DFT results

- Ga2O3 [C2/m], β-gallia-type structure, axes b < c < a, β = 104°, in compression along [100], other stresses relaxed: r2SCAN meta-GGA distance between the Ga-O neighbours that the load stretches most (at 0% compressive strain) 1.947 Å, distance between the Ga-O neighbours that the load stretches most (at 0.8% compressive strain) 1.950 Å, distance between the Ga-O neighbours that the load stretches most (at 2% compressive strain) 1.955 Å, distance between the Ga-O neighbours that the load stretches most (at 4% compressive strain) 1.967 Å, distance between the Ga-O neighbours that the load stretches most (at 6% compressive strain) 1.983 Å, distance between the Ga-O neighbours that the load stretches most (at 8% compressive strain) 2.002 Å